Computed values

Gd2YAg2Al [I4mm] by HSE06 → heat of formation -0.3 eV per atom
Sc6O [P-31m], -1.5% uniaxial strain along [0001] by HSE06 → volume per atom 21 Å3/atom
CuIn3As2S2 [P-4m2], on the lattice of CuIn3P2S2 by HSE06 → calculated minimum direct band gap 0.807 eV
Ti3C2V [P6_3/mmc] by PBEsol → density of states within about 0.4 eV of the Fermi energy 0.734 states/eV per atom, Hill shear modulus 60.62 GPa, aggregate Young's modulus Y (VRH) 162.6 GPa, stiffness matrix element C11 312.5 GPa, stiffness matrix element C12 174.9 GPa, stiffness matrix element C13 83.91 GPa